tetragonal GaHf8N4 [I4/m]; DFT (r2SCAN); density of states within about 0.4 eV of the Fermi level: 0.420 states/eV per atom
tetragonal MnPtHf [I4mm]; PBEsol+SOC; density of states within about 0.4 eV of the Fermi level: 0.682 states/eV per atom; largest spin moment on one atom: 3.185 μB; largest orbital moment on one atom, in size: 0.039 μB
La2Lu2SiGeO [I4mm]; HISS; density of states within about 0.4 eV of the Fermi level: 0.580 states/eV per atom
monoclinic Al4Mg4Cr3 [Cm]; DFT (r2SCAN); density of states within about 0.4 eV of the Fermi level: 0.354 states/eV per atom; spin polarisation near the Fermi level: -23.56 %; largest spin moment on one atom: 3.831 μB
InGa6N5As2 [R3m]; TASK; density of states within about 0.4 eV of the Fermi level: 0.089 states/eV per atom
monoclinic TaSi6CGe6 [Cm]; GFN1-xTB (tight binding); density of states within about 0.4 eV of the Fermi level: 0.513 states/eV per atom
monoclinic Rh3IrMo8Nb4 [Cm], (001) in-plane biaxial strain of -1.5%; DFT-PBEsol; density of states within about 0.4 eV of the Fermi level: 1.066 states/eV per atom; energy relative to the unstrained cell: 12.10 meV/atom; mean in-plane stress, positive in tension: -8.551 GPa
tetragonal Al2PtRu [P4/mmm], P4/mmm atomic arrangement with 67% mixed pairs; r²SCAN+rVV10; density of states within about 0.4 eV of the Fermi level: 0.169 states/eV per atom
rhombohedral Re2Ba6N6O [R-3], (0001) plane strained biaxially by +1.6%, remaining dimensions unchanged; DFT (r2SCAN); density of states within about 0.4 eV of the Fermi level: 0.499 states/eV per atom; spin polarisation near the Fermi level: -14.41 %; largest spin moment on one atom: 0.051 μB
orthorhombic Al6Fe5 [Immm], (010) in-plane biaxial strain of -0.5%; DFT-PBEsol; density of states within about 0.4 eV of the Fermi level: 0.861 states/eV per atom; spin polarisation near the Fermi level: -38.87 %; largest spin moment on one atom: 1.803 μB; energy relative to the unstrained cell: 0.460 meV/atom; mean in-plane stress, positive in tension: -1.281 GPa
hexagonal VMo3S8 [P-6m2]; rev-vdW-DF2; density of states within about 0.4 eV of the Fermi level: 0.178 states/eV per atom; spin polarisation near the Fermi level: -14.17 %; largest spin moment on one atom: 0.646 μB
orthorhombic Bi2Pb2S7 [Imma]; GAM (remark: doubtful); density of states within about 0.4 eV of the Fermi level: 0.288 states/eV per atom
Co2MnGa [P4/mmm], P4/mmm order with 67% unlike pairs; DFT (r2SCAN); density of states within about 0.4 eV of the Fermi level: 0.820 states/eV per atom; spin polarisation near the Fermi level: 4.43 %; largest spin moment on one atom: 3.306 μB; energy relative to the Fm-3m order: 39.34 meV/atom; vs observed: Co2MnGa (L21, Fm-3m): ordered moment = 3 μB (for Mn)
pyrite-type iridium dioxide, at 10 GPa; optB86b-vdW; density of states within about 0.4 eV of the Fermi level: 0.613 states/eV per atom
Pb2MnGa2O6 [R-3m], at 5 GPa; TASK; density of states within about 0.4 eV of the Fermi level: 0.219 states/eV per atom; spin polarisation near the Fermi level: 73.22 %; largest spin moment on one atom: 4.386 μB
monoclinic cobalt dinitride [P21/c], using the IrN2 cell parameters; SCAN+rVV10; density of states within about 0.4 eV of the Fermi level: 0.217 states/eV per atom; spin polarisation near the Fermi level: -30.70 %; largest spin moment on one atom: 1.554 μB
monoclinic Pb2SnHg3As3Sb3 [Cm]; DFT (r2SCAN); density of states within about 0.4 eV of the Fermi level: 0.157 states/eV per atom; shear modulus (Hill average): 14.37 GPa; Young's modulus (Hill average): 38.56 GPa; Poisson's ratio (Hill average): 0.342; longitudinal speed of sound in a polycrystal: 2.862 km/s; transverse speed of sound in a polycrystal: 1.403 km/s
monoclinic Ni5Co2W5 [C2/m]; DFT-PBEsol; density of states within about 0.4 eV of the Fermi level: 0.965 states/eV per atom
trigonal Mo2NbHfN4 [P-3m1]; DFT (r2SCAN); density of states within about 0.4 eV of the Fermi level: 0.498 states/eV per atom
monoclinic Ir5Fe3 [P2/m]; DFT-PBEsol; density of states within about 0.4 eV of the Fermi level: 1.016 states/eV per atom; largest spin moment on one atom: 2.237 μB
orthorhombic Ni2CuAu9 [Cmmm]; r²SCAN+rVV10; density of states within about 0.4 eV of the Fermi level: 0.519 states/eV per atom
Ti2Ta2CoAl7 [Imm2], -1.5% biaxial strain in the (001) plane; SOGGA; density of states within about 0.4 eV of the Fermi level: 0.585 states/eV per atom; spin polarisation near the Fermi level: -2.04 %; largest spin moment on one atom: 0.459 μB
rhombohedral NbHf3S8 [R-3m]; HSE06+D3(BJ); density of states within about 0.4 eV of the Fermi level: 0.227 states/eV per atom
orthorhombic Sc2LaO4 [Cmcm]; rVV10; density of states within about 0.4 eV of the Fermi level: 0.296 states/eV per atom